[ωB97M(2)//PBE0-D3(BJ)] gas-phase reaction Ga(Me-amd) → Ga + Me-amd, Me-amd: N,N'-dimethylacetamidinato (remark: not checked against measurements): bond dissociation enthalpy at 298 K = 359.5 kJ/mol
[r2SCAN ΔSCF on r2SCAN+rVV10 geometries] amorphous SiO2 surface at a coverage of 4.1 OH per nm², O atom (in C2H7OSi; bonded to H and Si; accepting an H bond from O) of the adsorbed product of the step O-SiMe2(NMe2)* + H2O → O-SiMe2(OH)* + HNMe2 (earlier: SiMe2(NMe2)2 binds at O-H and loses NMe2 as HNMe2), surface concentration Γ = 0.69 nm⁻² (remark: its lab check passed, but had no case like this; one small patch, and a learned potential made the glass; the surface is metastable, as it has a lower form; the product may have lower forms): core-level O 1s binding energy (from the vacuum level of the adsorbate-free surface, calibrated to one measured line) = 538.62 eV, core-level O 1s binding-energy shift (relative to the substrate's own line) = 0.42 eV, initial-state part of the O 1s shift (relative to the substrate's own line) = 0.04 eV, final-state (screening) part of the O 1s shift (relative to the substrate's own line) = 0.38 eV
[HSE06 ΔSCF on r2SCAN geometries] monoclinic HfO2 (P21/c), As on O's site, charge -1, on the O site with 3 Hf at 2.04 to 2.14 Å, atom: Hf with 6 O at 2.05 to 2.35 Å and 1 As at 2.44 Å, 2.4 Å from the defect (remark: such values missed their lab check, which had only other elements; the frozen core may make Hf's shifts 10 to 20% too large): core-level Hf 4f binding-energy shift (relative to the perfect crystal) = -0.98 eV
[r2SCAN+rVV10] cation-codoped polar orthorhombic ZrO2 containing Sc (3.12% of cation sites) and Ta (3.12% of cation sites), fully relaxed, one Zr30ScTaO64 SQS, uniform shift-across (SA) switching path through Pbcm, O passing through the cation planes: volume per cation site (at the transition state) = 32.92 Å³, theoretical band gap (at the transition state) = 4.3 eV
[HSE06 (relaxed in HSE06)] N on O's site in amorphous In-Ga-Zn oxide (In:Ga:Zn = 1:1:2), at an O site originally bonded to Zn at 1.98 Å, In at 2.11 Å, Zn at 2.13 Å, In at 2.21 Å (remark: a learned potential made the glass; not checked against measurements, and a related check on crystals missed; the RPA puts such levels lower in energy; one site in one model): transition level below conduction band (+1/-1) = 0.90 eV
[transition-state theory on r2SCAN+rVV10] borophosphosilicate glass with three B and two P to 14 Si (modelled as Si28B6P4O75), reaction B-O + HCl → B-Cl + H-O of one molecule with one B-O bond, at one 1.37 Å bond picked for a low transition state, with the attacked B bonded to 3 O, and the leaving O to 1 B and 1 Si at an angle of 118° to the bond (remark: not checked against measurements; the glass is a bond-switching model; the attacked bond doesn't fully break; no tunnelling or back reaction): log10 of the prefactor in s⁻¹ (including the zero-point term, 900 °C) = 12.5
[PBE0-D3(BJ)/SMD//B3LYP-D4] wet-etch step in which aqueous OH⁻ breaks the Si(OH)2-Si bond on a Si(100)-like edge of the H-capped Si10 cage, plus 3 explicit H2O, etchant conc. 1 M, proceeding associatively (remark: this method missed its lab check; the change with temperature is unreliable): log10 of the Eyring rate per bond in s⁻¹ (80 °C, 1 mol/L of etchant) = 2.7
[r2SCAN+rVV10] monoclinic (P21/c) ZrO2 with S on 6.25% of the anion sites, Zr32O60S4 cell at its equilibrium lattice parameters (remark: not checked against measurements): Hill bulk modulus = 176 GPa, Hill shear modulus = 88 GPa
[LAK on r2SCAN geometries] amorphous In-Ga-Zn oxide (In:Ga:Zn = 5:1:3), In atom (neighbours O at 2.05, 2.13, 2.20, 2.21 and 2.37 Å; H at 2.20 Å; nearest metal In at 3.09 Å; 2.2 Å from the defect) at interstitial H (charge 0; as H on metal; nearest metals Zn at 1.7 Å, In at 2.2 Å, Zn at 2.6 Å, Ga at 3.0 Å and Ga at 3.2 Å) (remark: a learned potential made the glass; the structure isn't a minimum in HSE06; the isotropic part lacks core polarization; this form is never the stable one in HSE06): isotropic ¹¹⁵In hyperfine coupling = -107 MHz, principal ¹¹⁵In hyperfine value (smallest in size) = -89.0 MHz, principal ¹¹⁵In hyperfine value (middle in size) = -116 MHz, principal ¹¹⁵In hyperfine value (largest in size) = -117 MHz
[PBEsol ΔSCF on r2SCAN+rVV10 geometries] bare (0001)-oriented ruthenium surface, Cl atom (in ClSi; bonded to Si) of reacted Si2Cl6 (split into ClSi (on Ru), 3 × Cl (on Ru) and Cl2Si (on Ru)), surface concentration Γ = 0.99 nm⁻² (remark: its lab check passed, but had no case like this; other products may be lower): core-level Cl 2p3/2 binding energy (from the Fermi level, calibrated to one measured line) = 199.28 eV
[HSE06 on r2SCAN geometries] Ge (Fd-3m, No. 227), Cu interstitial at the perfect screw dislocation, Burgers vector 1/2⟨110⟩, line along ⟨110⟩, core structure: glide set, reconstructed with a double period, one defect per 16.1 Å of line (remark: the same calculation in r2SCAN missed its lab check in Si; the clean core has a lower form, which was corrected for; an electronic state is unsure): binding energy to the dislocation (positive if they attract, charge +1) = 0.60 eV
[PBEsol on rescaled r2SCAN geometries] Mo (Im-3m), He trapped at a vacancy (remark: not checked against measurements): log10 of the vacancies per host atom needed to trap half of the He (100 °C) = -47.6, log10 of the vacancies per host atom needed to trap half of the He (400 °C) = -26.1, log10 of the vacancies per host atom needed to trap half of the He (800 °C) = -16.2